Crystal & Symmetry & Method & Remark & ω_max(Γ) [cm^-1] \\
\hline
Sc₃Ni₂Zn & P4/mmm, no. 123 & PBEsol & without LO-TO splitting & 271 \\
Ni₂NbPO₇ & Cm, no. 8 & r2SCAN & not the ground state; without LO-TO splitting & 1089 \\